First-principles data

When Sr3Nb2O7 (I4/mmm, no. 139) is calculated with BEEF-vdW, the density of states N(E) averaged over approximately EF ± 0.4 eV is 0.239 states/eV per atom. When a substitutional Hf impurity at the Mo site in Nb2MoCu (P4/mmm, no. 123) (substitution level 1/8) is calculated with HSE12s, the density of states N(E) averaged over approximately EF ± 0.4 eV is 0.666 states/eV per atom.